{"compound": "CrRuV₄", "space_group": "P4/mmm, no. 123", "system": "lattice fixed to that of V₄WRu", "method": "MS0", "density of states within about 0.2 eV of the Fermi level [states/eV per atom]": 0.637}
{"compound": "ScAuTe2", "space_group": "R-3m", "system": "on the lattice of ScInTe2", "method": "vdW-DF", "density of states within about 0.2 eV of the Fermi level [states/eV per atom]": 0.299, "mean Fermi velocity [10⁵ m/s]": 2.624}